First-principles data

With r2SCAN+rVV10, we obtain for the (100) surface of Pd(SO4)2 [C2/m] (ending in O over S, O and 2 O) a directionally averaged tensile surface stress of 0.2 N/m. With r2SCAN+rVV10, we obtain for the (001) facet of iodine dioxide fluoride [No. 19] (O-terminated, with F beneath) a directionally averaged tensile surface stress of 0.0 N/m. With r2SCAN+rVV10, we obtain for the (30-1) facet of Zn2Cd2TeSe3 [No. 5] (Zn2Cd2TeSe3-terminated, with Zn2Cd2TeSe3 beneath) a directionally averaged tensile surface stress of 0.3 N/m. Calculations on the (111) facet of AlFeSi2 [No. 63] (Si-terminated, with Al beneath) with r2SCAN yield a directionally averaged tensile surface stress of -1.0 N/m. Calculations on the (010) facet of UPt3Rb2S6 [No. 69] (terminated by a half-occupied layer of Rb, with Rb beneath) with r2SCAN yield a directionally averaged tensile surface stress of -0.1 N/m. With r2SCAN, we obtain for the (100) facet of CaF2-type Ga2Pt (terminated by a half-occupied layer of Pt, with 2 Ga beneath) a directionally averaged tensile surface stress of 0.7 N/m. With r2SCAN, we obtain for the (100) facet of Ni5Ba2Ge4 [No. 12] (Ba-terminated, with Ni beneath) a directionally averaged tensile surface stress of 1.4 N/m. Calculations on the (10-1) surface of NbS4 [C2/c] (ending in S over 2 S and S) with r2SCAN+rVV10 yield a directionally averaged tensile surface stress of 0.1 N/m. With r2SCAN+rVV10, we obtain for the (001) surface of Cs2TlBr5 [Pnma] (ending in CsBr3 over Tl) a directionally averaged tensile surface stress of 0.0 N/m. With r2SCAN, we obtain for the (001) facet of RhLi3H6 [No. 62] (H-terminated, with a half-occupied layer of Li and 2 H beneath) a directionally averaged tensile surface stress of 0.3 N/m. With r2SCAN, we obtain for the (110) facet of Al4Co5Si [No. 123] (Al4Co5Si-terminated, with Al4Co5Si beneath) a directionally averaged tensile surface stress of 3.3 N/m. With r2SCAN, we obtain for the (101) facet of Al2BaSi2 [No. 139] (terminated by a half-occupied layer of Ba, with Al beneath) a directionally averaged tensile surface stress of 0.0 N/m. Calculations on the (100) surface of MgCuSn [F-43m] (ending in half a plane of Cu over MgSn) with r2SCAN yield a directionally averaged tensile surface stress of 0.1 N/m. With r2SCAN+rVV10, we obtain for the (010) surface of Ba2SiP2 [P21/c] (ending in Ba over Ba and 2 P) a directionally averaged tensile surface stress of 0.5 N/m. With r2SCAN+rVV10, we obtain for the (001) facet of BiGaBa2P [No. 11] (Ba-terminated, with Bi beneath) a directionally averaged tensile surface stress of 0.3 N/m. With r2SCAN, we obtain for the (10-1) surface of Sr2YRhO6 [P21/c] (ending in O over O and O) a directionally averaged tensile surface stress of -0.6 N/m. With r2SCAN, we obtain for the (001) facet of Al3Dy2Si2 [No. 12] (terminated by a half-occupied layer of Al, with Al and Dy beneath) a directionally averaged tensile surface stress of 0.3 N/m. With r2SCAN, we obtain for the (10-11) facet of MAX-phase niobium gallium carbide (terminated by a half-occupied layer of C, with Ga beneath) a directionally averaged tensile surface stress of 1.2 N/m. Calculations on the (10-2) facet of AuCuSeS3 [No. 11] (terminated by a half-occupied layer of Se2S4, with S beneath) with r2SCAN yield a directionally averaged tensile surface stress of -0.1 N/m. Calculations on the (100) facet of fcc samarium metal (Sm-terminated, with Sm beneath) with r2SCAN yield a directionally averaged tensile surface stress of 0.4 N/m. With r2SCAN, we obtain for the (10-10) facet of Fe2P-type Pd2Ge (Pd-terminated, with Ge, Pd and Pd2Ge beneath) a directionally averaged tensile surface stress of 0.9 N/m. Calculations on the (010) facet of MnMgGe2O6 [No. 15] (MgO2-terminated, with MnGe2O2 beneath) with r2SCAN+U yield a directionally averaged tensile surface stress of 1.2 N/m. Calculations on the (010) facet of thenardite-type silver(I) sulfate (terminated by 2 O, with Ag beneath) with r2SCAN yield a directionally averaged tensile surface stress of 1.4 N/m. With r2SCAN, we obtain for the (100) facet of ditantalum boride [No. 140] (terminated by a half-occupied layer of B, with Ta beneath) a directionally averaged tensile surface stress of 2.4 N/m.